DFT results

r²SCAN+U predicts that TlNpO(PO4) [C2/c] has an average partial charge on thallium by Bader partitioning of 0.80 e, an average partial charge on neptunium by Bader partitioning of 2.62 e, an average partial charge on phosphorus by Bader partitioning of 3.87 e and an average partial charge on oxygen by Bader partitioning of -1.46 e.
DFT-r2SCAN gives Fe7RhN2 (iron rhodium nitride) [Fm-3m] a Rh local moment of 0.92 μB and a N local moment of 0.05 μB.
r²SCAN+U gives RbK2NpCl6 [P21/c] a Rb-site Vzz of -1.97 ×10²¹ V/m², an asymmetry parameter η of the Rb EFG tensor of 0.35, a magnitude of CQ(Rb) of 6.36 MHz, a highest zero-field quadrupole resonance frequency of the Rb nuclei of 3.25 MHz, a K-site Vzz of 1.27 ×10²¹ V/m² and an asymmetry parameter η of the K EFG tensor of 0.84.
r²SCAN shifted to the HSE06 gap gives KLiS (potassium lithium sulfide) [P4/nmm] a static index of refraction (electronic only) of 1.89, an electronic contribution to the dielectric constant of 3.56, a n at 589 nm of 1.94, a static electronic birefringence of 0.015, a double refraction for 589 nm light of 0.019 and a νd of 22.
DFT-r2SCAN gives the Hf-In-Ga compound Hf4In5Ga2 [P2/m] an unscreened plasma frequency of 2.61 eV, a square root of the mean-square Fermi velocity of 4.03 ×10⁵ m/s, a ρλ of 31.8 ×10⁻¹⁶ Ω m², a lowest plasma frequency ωp of 1.69 eV, a largest principal plasma frequency of 3.52 eV and a best-axis ρλ of 21.0 ×10⁻¹⁶ Ω m².
DFT-r2SCAN predicts that the Mn-Pt-Ga compound MnPtGa [P-62m] has a Pt–Ga nearest-neighbor distance of 2.58 Å and a Mn–Pt nearest-neighbor distance of 2.72 Å.
r²SCAN shifted to the HSE06 gap predicts that Sr3CaIrO6 [R-3c] has a calculated energy difference ΔE (absorption onset minus band gap) of 0.07 eV, a photon energy at which the direct absorption coefficient reaches 10 μm⁻¹ of 1.48 eV, a coefficient of direct absorption for 589 nm light of 1.5 per μm and a maximum theoretical PV efficiency for a 0.5-micrometer-thick absorber (direct absorption only) of 20.1 %.
DFT-r2SCAN gives ZrTiZnN (zirconium titanium zinc nitride) [Cmcm] a ΔHf of -1.21 eV/atom.
DFT-r2SCAN predicts that AgIO4 [I41/a] has a calculated minimum direct band gap with spin-orbit coupling of 0.60 eV.
r²SCAN shifted to the HSE06 gap predicts that BaCu4TiO(PO4)4 [P4212] has a photon energy at which the direct absorption coefficient reaches 1 μm⁻¹ of 4.28 eV, a calculated energy difference ΔE (absorption onset minus band gap) of 0.06 eV, a photon energy at which the direct absorption coefficient reaches 10 μm⁻¹ of 4.38 eV, a coefficient of direct absorption for 589 nm light of 0.00 per μm and a maximum theoretical PV efficiency for a 0.5-micrometer-thick absorber (direct absorption only) of 0.0 %.
DFT-r2SCAN predicts that the Mo-Co-Rh compound Mo2CoRh [Pmmm] has an unscreened plasma frequency of 5.42 eV, a square root of the mean-square Fermi velocity of 5.50 ×10⁵ m/s, a ρλ of 9.97 ×10⁻¹⁶ Ω m², a lowest plasma frequency ωp of 4.24 eV, a largest principal plasma frequency of 6.60 eV and a best-axis ρλ of 6.73 ×10⁻¹⁶ Ω m².
DFT-r2SCAN predicts that the Sc-Nb-Ru compound ScNbRu2 [Fm-3m] has a Nb–Ru nearest-neighbor distance of 2.74 Å and a Sc–Ru nearest-neighbor distance of 2.74 Å.